DFT results

GGA-PBEsol gives a (11-20) slab of lanthanum zinc platinum oxide (La2ZnPtO6) (space group No. 148) (11.4 Å film) an IP of 5.49 eV.

PBEsol+SOC predicts that Ir4AlIn2Sn3 (space group P2/m) has a density of states N(E) averaged over approximately E_F ± 0.4 eV of 0.380 states/eV per atom.

r2SCAN+SOC predicts that yttrium hafnium nitride (Y2Hf2N3) (space group No. 12) has a density of states N(E) averaged over approximately E_F ± 0.2 eV of 0.306 states/eV per atom.

SOGGA gives a (110) slab of intermetallic TaPt (about 9 Å thick ({11-22} on the underlying hexagonal axes), with Ni for the outermost Pt) a calculated energy gap of 0.00 eV.

When Co (P63/mmc) is measured, the saturation moment per atom is 1.715 μB (hcp, 0 K). LDA (VWN) gives hcp Co (space group P63/mmc) a magnetization M of 1.53 Bohr magnetons per atom.

mBEEF predicts that Sn4Te3Se (space group No. 221) has a mean atomic volume of 30.7 Å³/atom.

MS1 predicts that Pd replacing Pt in intermetallic Ta4Pt (space group No. 87) (1 in 5) (remark: doubtful: it includes the strain energy of another functional's geometry) has a substitution energy E_sub of 0.90 eV.

HSE gives Cd4FeOSe4(1 0 0) (space group No. 82) (18.1 Å film) (remark: doubtful: it includes the strain energy of another functional's geometry) a surface energy σ of 0.62 J m-2.

HSE gives a (11-20) slab of calcium magnesium arsenide (CaMg5As4) (space group No. 164) (6.4 Å film) an EA of 3.64 eV.

GGA-PBEsol predicts that CoAu5In2 (space group Pm) has a density of states N(E) averaged over approximately E_F ± 0.4 eV of 0.612 states/eV per atom, a spin polarization ratio near the Fermi energy of -44.28 % and a largest local spin magnetic moment μ_spin of 1.355 μB.

RS-DDH gives LaCrCl2F4 (space group I4/mmm) a largest local spin magnetic moment μ_spin of 2.588 μB.

r²SCAN predicts that ZrTiNi2InSb (space group Fdd2) has a mean atomic volume of 18.1 Å³/atom.

r²SCAN predicts that intermetallic TiPd2In(1 1 0) (space group No. 225) (4.5 Å film) has a surface energy σ of 1.33 J m-2.

r²SCAN predicts that yttrium scandium niobium oxide (YScNb2O8) (space group No. 82) has an optical transition energy (median) of 8.121 eV and an excess enthalpy over a mechanical mixture of I41/a YNbO4 and I41/a ScNbO4 of 13.21 meV per atom.

GGA-PBEsol gives a neutral Ca-on-Ba antisite (site 1 of 3) in Ba3Ca (space group C2/m) (32-atom cell) a density of states N(E) averaged over approximately E_F ± 0.4 eV of 1.742 states/eV per atom.

MS0 predicts that a neutral Mg-site vacancy in intermetallic MgMnPd6 (space group No. 107) (32-atom cell) (remark: doubtful) has a M_tot per cell of 23.7 μB.

HISS gives Ge substituting for Mg in MgAl2O4 (space group Cmcm) (1 in 6) a calculated largest eigenvalue gap in the neighborhood of the Fermi level of 5.678 eV and a calculated gap between the highest occupied and lowest unoccupied levels of 5.678 eV.

MACE-MPA-0 (machine-learned potential) predicts that MgHg3SeTe3 (space group Cm) has a mean atomic volume of 34.7 Å³/atom.

r2SCAN+D4 gives Au2Zn3 (space group Fdd2) a density of states N(E) averaged over approximately E_F ± 0.2 eV of 0.237 states/eV per atom.

HSE predicts that an isolated sheet of In4Se3S (remark: doubtful) has an IP of 6.50 eV.

SOGGA gives a neutral Sn vacancy in Sc6Sn2O (space group Fm-3m) (36-atom cell) a density of states N(E) averaged over approximately E_F ± 0.4 eV of 1.144 states/eV per atom.

HSE predicts that intermetallic Mo6Ni7 (space group No. 166) has a calculated energy gap of 0.00 eV.

HISS gives intermetallic RhPd5(1 0 0) (space group No. 65) (7.7 Å film) a calculated energy gap of 0.00 eV.

HSE gives a neutral F vacancy in InCdGaF6 (space group P312) (27-atom cell) a calculated largest eigenvalue gap in the neighborhood of the Fermi level of 1.914 eV, a calculated gap between the highest occupied and lowest unoccupied levels of 0.891 eV, a M_tot per cell of 1 μB and a largest local spin magnetic moment μ_spin of 0.126 μB.